First-principles data

Within r2SCAN+rVV10, Si(110) with a ZnGeAs2(100) overlayer, lattice match 3 is found to have a work of separation of 1.82 J/m^2, a minimum distance across the interface d_min of 2.38 Å and an interface dipole Δ of -0.777 eV. Cr(110) on ZrO2(−111) (baddeleyite structure) was studied in r2SCAN+rVV10 (remark: this method failed a lab check: a work of adhesion's change between two substrates), where its work of separation equals 2.08 J/m^2, its adhesion energy Wad (capped at twice the metal's surface energy) equals 2.08 J/m^2 and its angle of contact equals 110 degrees. AgCd2GaS4(110) with an AlInN2(110) [wurtzite (10-10)] overlayer was studied in r2SCAN+rVV10, where its work of separation equals 1.13 J/m^2, its minimum distance across the interface d_min equals 2.22 Å and its interface dipole Δ equals -0.734 eV. Fm-3m RbF(100) on Fm-3m NaCl(100), fit 2 was studied in r2SCAN+rVV10, where its work of separation equals 0.203 J/m^2, its minimum distance across the interface d_min equals 2.24 Å and its interface dipole Δ equals -0.966 eV. Within r2SCAN+rVV10, Fm-3m Ar(111) on P63mc GaN(0001)A, fit 2 is found to have a work of separation of 0.164 J/m^2, a minimum distance across the interface d_min of 3.03 Å and an interface dipole Δ of -0.651 eV. Within r2SCAN+rVV10, I4/mmm In(001) on Pbca HfO2(010) (remark: this method failed a lab check: work of separation) is found to have a work of separation of 0.759 J/m^2. the rock salt-type MgO(110)/Nb(110) interface was studied in r2SCAN+rVV10 (remark: this method failed a lab check: a work of adhesion's change between two substrates), where its work of separation equals 2.17 J/m^2, its adhesion energy Wad (capped at twice the metal's surface energy) equals 2.17 J/m^2 and its angle of contact equals 97.2 degrees. Within r2SCAN+rVV10, Fm-3m NdSe(100) on P63/mmc Ru(10-10) is found to have a work of separation of 3.09 J/m^2, a minimum distance across the interface d_min of 2.55 Å and a contact potential difference V_CPD of -2.13 eV. MgAs4(101) with a TbZn(110) overlayer was studied in r2SCAN+rVV10 (remark: this method failed a lab check: work of separation), where its work of separation equals 2.05 J/m^2. Within r2SCAN+rVV10, Pmn21 Te2SO7(010) on F-43m GaN(100) is found to have a work of separation of 0.892 J/m^2, a minimum distance across the interface d_min of 2.08 Å and an interface dipole Δ of -1.70 eV. Within r2SCAN+rVV10, P63mc CdS(11-20) on I4/mmm Ba2HfS4(001) is found to have a work of separation of 0.868 J/m^2, a minimum distance across the interface d_min of 2.64 Å and an interface dipole Δ of 2.11 eV. Within r2SCAN+rVV10, SrSe(100) with a SrO(100) overlayer is found to have a work of separation of 0.467 J/m^2, a minimum distance across the interface d_min of 2.51 Å and an interface dipole Δ of -0.794 eV. Within r2SCAN+rVV10, KHoS2(10-14) with a Hf2S(0001) overlayer, lattice match 4 (remark: this method failed a lab check: work of separation) is found to have a work of separation of 1.23 J/m^2. BaMg2Sb2(0001) with a TmAu(111) overlayer, lattice match 2 was studied in r2SCAN+rVV10 (remark: this method failed a lab check: work of separation), where its work of separation equals 1.76 J/m^2. Within r2SCAN+rVV10, C2/m Al2O3(100) on R-3m LaCuO2(01-12) is found to have a work of separation of 0.929 J/m^2, a minimum distance across the interface d_min of 1.89 Å and an interface dipole Δ of 1.05 eV. Within r2SCAN+rVV10, P63/mmc Mg(0001) on I4/mcm Mo5Si3(101) is found to have a work of separation of 2.42 J/m^2, a minimum distance across the interface d_min of 2.63 Å and a contact potential difference V_CPD of -0.649 eV. Within r2SCAN+rVV10, SrAg5(0001) with a Pt3Si(11-1) overlayer is found to have a work of separation of 2.90 J/m^2, a minimum distance across the interface d_min of 2.70 Å and a contact potential difference V_CPD of 1.58 eV. Within r2SCAN+rVV10, Fm-3m TbAs(100) on C2/m TaSb2(20-1) is found to have a work of separation of 0.805 J/m^2, a minimum distance across the interface d_min of 2.75 Å and a contact potential difference V_CPD of -0.909 eV. CaTiSiO5(100) with a Ba2ZnN2(101) overlayer was studied in r2SCAN+rVV10, where its work of separation equals 0.615 J/m^2, its minimum distance across the interface d_min equals 2.35 Å and its interface dipole Δ equals -2.33 eV. Within r2SCAN+rVV10, Mo(110) on TiO2-ended SrTiO3(001) (cubic perovskite structure) (remark: this method failed a lab check: a work of adhesion's change between two substrates) is found to have a work of separation of 2.17 J/m^2, an adhesion energy Wad (capped at twice the metal's surface energy) of 2.17 J/m^2 and an angle of contact of 111 degrees. Within r2SCAN+rVV10, DyNiSb(110) with a PbSe(110) overlayer is found to have a work of separation of 1.99 J/m^2, a minimum distance across the interface d_min of 2.49 Å and an interface dipole Δ of 0.162 eV. Within r2SCAN+rVV10, MoSe2(0001) with a CsBr(110) overlayer is found to have a work of separation of 0.253 J/m^2, a minimum distance across the interface d_min of 3.65 Å and an interface dipole Δ of -0.225 eV. Within r2SCAN+rVV10, Pnma Sb2Se3(101) on R3m BaTiO3(11-20), fit 2 is found to have a work of separation of 0.498 J/m^2, a minimum distance across the interface d_min of 2.14 Å and an interface dipole Δ of 1.11 eV. Fm-3m Co(111) on R-3m RbSmS2(0001) was studied in r2SCAN+rVV10 (remark: this method failed a lab check: work of separation), where its work of separation equals 0.385 J/m^2.